r²SCAN+rVV10 gives the Ti(0001) [P63/mmc]/NiSb(10-10) [P63/mmc] interface a work of separation of 2.99 J m⁻², a shortest distance across the interface of 2.46 Å and a contact potential difference of -0.09 eV.